DFT results

TaRhCu2 (space group I-4m2) by PBEsol+DMFT → largest lasting moment of a d shell in the paramagnet 0.037 μB, largest instantaneous moment of a d shell 1.199 μB, mass enhancement of the quasiparticles 1.016
Sc3Sb2 (space group R-3m) by HISS → calculated band gap 0.00 eV
Cd3SnSe4 (space group I-42m), +1% uniaxial deformation along [100] by HSE06 hybrid DFT → volume 31.3 Å³/atom
Ag2Al2SSe3 (space group C2) by HSE06 hybrid DFT → calculated band gap 2.51 eV